Simulation summary

Compound & Symmetry & System & Method & V/N [Å³ per atom] \\
\hline
In$_2$Al$_3$NAs$_4$ & R3m & - & GFN1-xTB (tight binding) & 21.6 \\
W$_2$MoReS$_8$ & P3m1 & uniaxial strain ∥ [11$\bar{2}$0]: +2.4% & PBE+D3(BJ) & 17.5 \\
LaB$_2$ & I4/mmm & - & r²SCAN & 19.3 \\
ordered PbS$_{0.5}$Se$_{0.5}$ & R$\bar{3}$m & +4.5% isotropic strain within the (0001) plane & PBEsol & 28.0 \\